Computed values

formula; symmetry; system; theory; remark; result
NaO2I; C2/c; -; HSE; -; computed smallest direct gap 2.031 eV
PdNi; Cmcm; without spin polarization; mBEEF; doubtful: it includes the strain energy of another functional's geometry; energy relative to the ferromagnetic start 183.3 meV per Ni atom
V2NbIr3; P4/mmm; -; GGA-PBEsol; without LO-TO splitting; highest zone-center phonon frequency 297 cm⁻¹
Sn2BiScSe2S3; Cm; -; HSE; -; "computed smallest direct gap 0.819 eV; median energy of the optical transitions 2.786 eV"
A15 Nb3Au; -; ε_[001] = -0.75%, uniaxial; PET-OMat-S (machine-learned potential); -; "energy relative to the unstrained cell 0.601 meV/atom; uniaxial stress, positive in tension -1.444 GPa"
LaScOSe2; P4/nmm; -; HSE; -; computed smallest direct gap 0.866 eV
BaCoSn3; I4mm; applied [110]–[001] shear of +3.6%; HSE; -; computed band gap 0.00 eV
ZrTaV2O6; R3; -; r²SCAN; -; volume 11.5 Å³ per atom
Co5CuTi6; Cmmm; (100) in-plane biaxial strain of -2%; GGA-PBEsol; -; "density of states within about 0.4 eV of the Fermi level 1.143 states/eV per atom; spin polarisation near the Fermi level 7.33 %; largest spin moment on one atom 0.591 μB; energy relative to the unstrained cell 8.376 meV/atom; mean in-plane stress, positive in tension -4.700 GPa"
Ca5MgTe5S; Cm; -0.75% biaxial strain in the (100) plane; r²SCAN; -; "hole mass (harmonic mean over directions) 0.426 m_e; energy relative to the unstrained cell 0.909 meV/atom; mean in-plane stress, positive in tension -0.615 GPa"
AgHg2AlSe2S2; P1; -; r²SCAN; -; formation energy -0.51 eV per atom
NaAc2OsSe6; Fm-3m; -; GGA-PBEsol; -; formation energy -0.88 eV per atom